Compound & System & Method & Result \\
\hline
third intermediate in the aqueous cleavage of the Si-N bond of Si(CH3)(NH2)2-NHSiH3 (a cluster model of SiCN) by two HF & 3 further explicit waters, etchant at 1 mol/L, its parts already together, associative path; at this point: adduct & B3LYP-D4/C-PCM & interatomic distance r(Si-N) for the bond to the departing group 1.832 Å \\
second intermediate (Int2) in aqueous F⁻ cleavage of the Si-N bond in the SiF3-N(CH3)SiH3 SiCN cluster model & 3 further explicit waters, etchant at 1 mol/L, associative path; at this point: adduct & B3LYP-D4/C-PCM & interatomic distance r(Si-N) for the bond to the departing group 1.790 Å; silicon–oxygen distance in the new bond 1.992 Å; angle of the new bond relative to the bond to the leaving group 89 ° \\
intermediate of NH3-mediated Si-N bond scission in Si(OH)3-NH2 (silicon nitride cluster model) in aqueous solution & 3 further explicit waters, etchant at 1 mol/L, associative path; at this point: adduct & B3LYP-D4/C-PCM & interatomic distance r(Si-N) for the bond to the departing group 1.961 Å \\
an intermediate of the gas-phase protolysis SiH(N(CH3)2)3 + HBr → SiHBr(N(CH3)2)2 + HN(CH3)2 & singlet, whose only reacting bonds are the old Si-N and the new H-N & ωB97X-D3(BJ) & distance between the Si and N atoms whose bond is broken in the reaction 1.84 Å; Mayer bond order of the Si–N bond broken in the reaction 0.82; distance between the H and Br atoms whose bond is broken in the reaction 1.95 Å; Mayer bond order of the H–Br bond broken in the reaction 0.49; d(Si–Br) for the bond formed by the reaction 4.08 Å; bond order (Mayer) of the Si–Br bond formed on going from reactants to products 0.04 \\